Simulation summary

When Ti6Ga2C (space group Fm-3m) is calculated with DFT (r2SCAN), the formation energy from the elements is -0.51 eV/atom. We ran r2SCAN+rVV10 on monoclinic K2GeOS2 (space group C2/m) and found that its effective electron mass at 7° to the a direction is 0.37 m_e, its me* at 7° from the ab-plane normal is 0.43 m_e and its b-axis electron effective mass is 0.63 m_e. We ran DFT (r2SCAN) on tetragonal Ba2AgAu7 (space group P-4m2) and found that its L* is 76, its CIELAB a* is -2, its CIELAB b* is 13 and its CIELAB chroma is 13. We ran r2SCAN+rVV10 on triclinic C14H12Cl6Si2 (space group P-1) and found that its electric field gradient Vzz at Si is -5.16 ×10²¹ V/m² and its EFG asymmetry parameter η at the Si site is 0.05. We ran DFT (r2SCAN) on orthorhombic Cr5Fe (space group Cmmm) and found that its electric field gradient Vzz at Fe is 0.67 ×10²¹ V/m² and its EFG asymmetry parameter η at the Fe site is 0.16. We ran DFT (r2SCAN) on Pd8ZnSi2 (space group C2/m) and found that its formation energy from the elements is -0.53 eV/atom. We ran DFT (r2SCAN) on hexagonal Sc5Sn3Se (space group P63/mcm) and found that its dNN(Sc–Se) is 2.68 Å and its dNN(Sc–Sn) is 2.99 Å. We ran DFT (r2SCAN) on rhombohedral ZnGeAs2 (space group R3m) and found that its electric field gradient Vzz at Zn is 6.62 ×10²¹ V/m², its EFG asymmetry parameter η at the Zn site is 0.00, its Zn NQCC (absolute value) is 19.5 MHz, its highest NQR transition frequency for Zn is 5.85 MHz, its electric field gradient Vzz at Ge is -7.72 ×10²¹ V/m² and its EFG asymmetry parameter η at the Ge site is 0.00. We ran DFT (r2SCAN) on orthorhombic Mg6Ag5Al (space group Immm) and found that its N(EF) is 0.24 per eV per atom. We ran DFT (r2SCAN) on monoclinic NaGd(NH2)4 (space group C2/c) and found that its per-atom electron population of the occupied H(1s) states is 0.4 and its H 1s-band center vs. VBM (occupied states) is -5.66 eV. We ran r2SCAN shifted to the HSE06 gap on orthorhombic Cu2MgSe2 (space group Pnnm) and found that its theoretical optical absorption onset relative to Eg is 0.06 eV, its photon energy at which the direct absorption coefficient reaches 10 μm⁻¹ is 2.89 eV, its optical absorption coefficient for vertical transitions at a wavelength of 589 nm is 5.7 per μm and its photovoltaic efficiency limit of a 0.5 μm film from direct optical transitions is 31.0 %. When rhombohedral Ag2Al3 (space group R-3m) is calculated with DFT (r2SCAN), the 4d-projected local density of states at the Fermi level per eV per silver atom is 0.056 and the 3p-projected local density of states at the Fermi level per eV per aluminum atom is 0.21. When orthorhombic Tl2Ca3O6 (space group Pbam) is calculated with DFT (r2SCAN), the Pugh's ratio B/G is 2.28, the longitudinal sound velocity vL is 5.16 km s⁻¹, the S-wave velocity VS is 2.71 km s⁻¹, the Debye velocity is 3.03 km s⁻¹, the θD is 374 K and the lower limit of lattice thermal conductivity is 1.0 W/(m K). When C12H2AgCl2N4 (space group P2/c) is calculated with r2SCAN+rVV10, the elastic stiffness constant C11 is 47.2 GPa, the elastic stiffness constant C12 is 15.5 GPa, the elastic stiffness constant C13 is 27.7 GPa, the elastic stiffness constant C22 is 29.9 GPa, the elastic stiffness constant C23 is 12.2 GPa and the elastic stiffness constant C33 is 76.4 GPa. When triclinic C14H10CdN6S2 (space group P-1) is calculated with r2SCAN+rVV10, the K0 is 16 GPa. We ran DFT (r2SCAN) on tetragonal Sr2Gd2Ge2O (space group I4/mmm) and found that its saturation magnetization is 0.89 T and its spin polarisation P(EF) is 80 %.